With RPBE, we obtain for a single Ru adatom at a B step (with a triangular microfacet) of Co(0001) a nearest-neighbour distance to Co at the foot of the step of 2.44 angstrom, a Bader charge at the step's foot of -0.19 e and a Hirshfeld spin moment, absolute value, at the step's foot of 1.85 μB.
Calculations on a single Ru adatom on Cu(111) with Co in a quarter of its top layer with DFT (PBEsol) (remark: a lower site may have been missed; the added element's arrangement is assumed) yield a shortest adatom–Co bond length at the global-minimum site of 2.15 angstrom, a perpendicular height over the clean surface's highest atom, in the most favorable site of 1.68 angstrom, a Bader charge in the ground-state adsorption site of -0.01 e and an adatom local spin magnetic moment, magnitude, by Hirshfeld analysis at the energetically most favorable site of 2.01 μB.